{"formula": "hafnium ditelluride (HfTe2)", "sg": "No. 164", "case": "two-dimensional crystal, 2-layer stack", "xc": "DFT-LDA", "density of states within about 0.2 eV of the Fermi level [states/eV per atom]": 0.289}
{"formula": "Ti3CN2", "sg": "Immm", "case": "(001) surface, 18.0 Å film", "xc": "r2SCAN meta-GGA", "density of states within about 0.2 eV of the Fermi level [states/eV per atom]": 0.358}
{"formula": "WC-type niobium nitride(11-20)", "case": "4.4-Å-thick slab", "xc": "DFT (PBEsol)", "density of states within about 0.2 eV of the Fermi level [states/eV per atom]": 0.895}
{"formula": "AgSc", "case": "thin (110)-oriented layer, thickness of about 7 Å, with substitution of the outermost Sc by Mg", "xc": "DFT (PBEsol)", "density of states within about 0.2 eV of the Fermi level [states/eV per atom]": 0.662}
{"formula": "WMo", "sg": "Cmmm", "case": "(100) surface, 7.9 Å film", "xc": "DFT (PBEsol)", "density of states within about 0.2 eV of the Fermi level [states/eV per atom]": 1.300}
{"formula": "TiSnS2Se2", "sg": "No. 10", "xc": "PBE+D3(BJ)", "density of states within about 0.2 eV of the Fermi level [states/eV per atom]": 0.246}
{"formula": "LaAu(110)", "sg": "No. 221", "case": "10.5-Å-thick slab", "xc": "DFT (PBEsol)", "density of states within about 0.2 eV of the Fermi level [states/eV per atom]": 0.971}
{"formula": "anti-rutile dititanium nitride(001)", "case": "7.6-Å-thick slab", "xc": "r2SCAN meta-GGA", "density of states within about 0.2 eV of the Fermi level [states/eV per atom]": 0.861}
{"formula": "niobium carbide (NbC)", "case": "thin (001)-oriented layer, thickness of about 11 Å, with substitution of the outermost Nb by Ti", "xc": "WC", "density of states within about 0.2 eV of the Fermi level [states/eV per atom]": 0.419}
{"formula": "CSi2(11-20)", "sg": "No. 156", "case": "9.6-Å-thick slab", "xc": "DFT-LDA", "density of states within about 0.2 eV of the Fermi level [states/eV per atom]": 0.225}
{"formula": "TiMo", "sg": "Cmmm", "case": "(010) surface, 7.0 Å film", "xc": "DFT (PBE)", "density of states within about 0.2 eV of the Fermi level [states/eV per atom]": 1.291}
{"formula": "CdSe", "case": "(110) film, about 8 Å thick, with Te for the outermost Se", "xc": "DFT (PBEsol)", "remark": "doubtful", "density of states within about 0.2 eV of the Fermi level [states/eV per atom]": 0.254}